Calculated properties

| crystal | symmetry | system | functional | result |
|---|---|---|---|---|
| AuLiO2Te2Y2 | P-4m2 | +2.4% uniaxial strain along [100], other dimensions held | OFR2 | strain energy per atom 4.524 meV per atom; applied uniaxial stress (σ > 0 for tension) 3.268 GPa |
| Ga2Al5P4Sb3 | R3m | +4.5% biaxial strain in the (11-20) plane, other dimensions held | SevenNet-l3i5 (machine-learned potential) | strain energy per atom 40.35 meV per atom; mean in-plane stress σ∥ (positive = tensile) 5.286 GPa |
| InIrMgZr | F-43m | +3% uniaxial strain along [110] | DFT-r2SCAN | strain energy per atom 7.132 meV per atom; applied uniaxial stress (σ > 0 for tension) 4.305 GPa |
| GaSe3Sn | P-31m | +0.75% biaxial strain in the (0001) plane | r2SCAN+rVV10 | strain energy per atom 1.196 meV per atom; mean in-plane stress σ∥ (positive = tensile) 0.998 GPa |
| aluminum nitride | P42/mnm | +1% biaxial strain in the (110) plane | DFT-PBEsol | strain energy per atom 2.815 meV per atom; mean in-plane stress σ∥ (positive = tensile) 4.204 GPa |
| cubic dicalcium stannide | Fm-3m | +2% uniaxial strain along [001] | DFT-r2SCAN | strain energy per atom 2.762 meV per atom; applied uniaxial stress (σ > 0 for tension) 1.268 GPa |
| Br4InNa2Tl | P2/m | -3% uniaxial strain along [100] | DFT-r2SCAN | strain energy per atom 1.425 meV per atom; applied uniaxial stress (σ > 0 for tension) -0.476 GPa |
| silicon carbide | Imm2 | +1.5% biaxial strain in the (001) plane | DFT-PBEsol | strain energy per atom 7.585 meV per atom; mean in-plane stress σ∥ (positive = tensile) 7.104 GPa |